DFT results

Q: What does DD-RSH-CAM give for a K substitutional on As in arsenic triselenide (C2/m, monoclinic) (on the 4i site with 3 Se neighbours at a mean 2.47 Å)?
A: The d_min(K–Se), q = 0 is 3.09 angstrom, the K displacement from the ideal lattice site, charge state 0 is 0.53 angstrom, the d_min(K–Se), q = -2 is 3.08 angstrom and the K displacement from the ideal lattice site, charge state -2 is 0.77 angstrom.

Task: estimate the r2SCAN result for a K substitutional on Zn in zinc selenide.
Answer: d_min(K–Se), q = +1 3.09 angstrom, K displacement from the ideal lattice site, charge state +1 1.21 angstrom, d_min(K–Se), q = 0 2.82 angstrom and K displacement from the ideal lattice site, charge state 0 1.05 angstrom